First-principles data

According to rVV10, Hf3ZrSe12 (Cm) has an energy relative to the composition-weighted average of HfSe3 and ZrSe3 in their P21/m forms of -0.006 meV atom⁻¹.